DFT results

crystal & case & theory & remark & shortest bond length Si-H [Å] & longest bond length Si-H [Å] & height above the adsorbate-free surface's top heavy atom [Å] \\
\hline
Mo(110), with half a layer of O in threefold hollows (2×1) & Si atom (bonded to 3 H and N; Si-N 1.73 Å; one of 2 alike) of intact adsorbed trisilylamine, coverage 0.89 per nm² & r2SCAN+rVV10 & at best metastable, as a reacted form is lower & 1.47 & 1.54 & 2.2 \\